- amorphous Al2O3 with 7.2×10¹⁴ OH/cm², reaction O-H* + Ti(NMe2)4 → O-Ti(NMe2)3* + HNMe2 (Ti(NMe2)4 = tetrakis(dimethylamido)titanium), cell footprint 1.11 nm², gas pressure set to 10 Pa: transition-state theory on ωB97M-V//r2SCAN+rVV10 (remark: r2SCAN+rVV10 missed its lab check on sticking probabilities; one patch of a glass that a learned potential made; other bonds change too; the slab has a lower form) log10(r_net / s⁻¹) per site at 150 °C, competing reactions neglected 4.2, log10(r_net / s⁻¹) per site at 250 °C, competing reactions neglected 4.0, log10(r_net / s⁻¹) per site at 350 °C, competing reactions neglected 2.6, log10(r_net / s⁻¹) per site at 450 °C, competing reactions neglected 1.3
- HfO2 in P21/c, baddeleyite structure, axes a < b < c, β = 100°, in tension along [10-1], other stresses relaxed: r2SCAN ε_trans (⊥ load, ⊥ [010]) at ε_axial = +1% -0.1 %, ε_trans (⊥ load, ⊥ [010]) at ε_axial = +2.5% -0.5 %, ε_trans (⊥ load, ⊥ [010]) at ε_axial = +5% -1.2 %, ε_trans (⊥ load, ⊥ [010]) at ε_axial = +7.5% -2.0 %, ε_trans (⊥ load, ⊥ [010]) at ε_axial = +8.8% -2.4 %, ε_trans (⊥ load, ⊥ [010]) at ε_axial = +10% -2.9 %
- gas-phase dissociation Al(O2CH)⁺ → Al + O2CH⁺ (rearranged): ωB97M-V//ωB97X-D3(BJ) (remark: not checked against measurements) dissociation energy D_0 4.60 eV
- wurtzite AlN(0001) capacitor with short-circuited Al(111) electrodes, 8 cation planes thick, fcc Al strained to fit the film, abrupt single-domain model, polarized from bottom to top, with one N moved from the film's outermost layer into the electrode at the top interface, one per 58 Å², neutral cell, planes counted from the interface that the polarization points away from: r2SCAN+rVV10 (remark: not checked against measurements; an electrode reconstructed) Fermi-level-referenced band shift from the defect at cation plane 7 -0.21 eV, Fermi-level-referenced band shift from the defect at cation plane 8 -0.23 eV
- ferroelectric orthorhombic phase of ZrO2 with 6.25% Ge on cation sites, the dopants filling neighbouring cation layers perpendicular to [010] one after another, Zr30Ge2O64 cell at zero stress, coherent polarization reversal along the Pbcm pathway, O ions moving across the cation planes: r2SCAN+rVV10 V_TS per cation 32.79 Å3, calculated E_g (at the transition state) 3.62 eV
- organosilica glass (SiCOH) with equimolar CH3 and Si (model composition Si22C22O33H66), reaction Si-O + HBr → Si-Br + H-O of one molecule with one Si-O bond, transition state of attack on Si bonded to 3 O and 1 C at one representative 1.63 Å bond, displacing O bonded to 2 Si at 130° to that bond: r2SCAN+rVV10 (remark: the glass is a bond-switching model) Si–O distance for the scissile bond (attacked to departing atom) 1.97 Å, interatomic distance from the attacked Si center to the Br of the reacting molecule 2.57 Å, distance d(Br–H) between the molecule's Br and the H being transferred 2.19 Å, distance between the leaving O and the transferred H 0.99 Å
- SiCl3N(C(CH3)(NCH3))(CH3)* on CoSi2(111) (Si-terminated): rev-vdW-DF2 (remark: this method missed its lab check; a lower, chelated state may have been missed) adsorption energy (negative values indicate binding) -0.64 eV, formation energy, gas references CH4, NH3, SiH4, HCl and H2 0.82 eV
- free pair of neutral nitrogen and chromium atoms, zero of energy at infinitely separated atoms, lowest electronic state obtained: scalar-relativistic r2SCAN (remark: not checked against measurements) E_int at R = 0.35 Å 1000.5 eV, E_int at R = 0.4 Å 721.4 eV, E_int at R = 0.45 Å 528.4 eV, E_int at R = 0.5 Å 386.2 eV, E_int at R = 0.6 Å 205.3 eV, E_int at R = 0.7 Å 108.9 eV